First-principles data

r2SCAN predicts that W_Ti at the coincidence-site interface between C54 TiSi2(001) and WC-structure TaN(0001) terminated by Ta (most stable site, one solute atom per 1.38 nm², matched at 7:19 surface cells, rotated by 4.2°, TaN strained by -1.2% and -1.8%, with a the shortest axis and c the longest) (remark: an idealized interface, with no sites tried inside the TaN; the host has moments that may be an artifact) has a solute-to-nearest-Si distance for the W solute of 2.48 Å, a solute-to-nearest-Ta distance for the W solute of 2.70 Å, a solute-to-nearest-Ti distance for the W solute of 3.06 Å, an atoms-in-molecules (AIM) charge of the W solute atom of -0.15 e and a Voronoi polyhedral volume of the W solute atom of 14.9 Å³. r2SCAN gives W on a Co site at the Σ5 (310)[001] symmetric tilt grain boundary of CaF2-type CoSi2 (most stable site, one solute atom per 0.89 nm²) (remark: a lower, rearranged form isn't counted) a solute-to-nearest-Si distance for the W solute of 2.48 Å, a solute-to-nearest-Co distance for the W solute of 2.77 Å, an atoms-in-molecules (AIM) charge of the W solute atom of 0.35 e and a Voronoi polyhedral volume of the W solute atom of 13.4 Å³.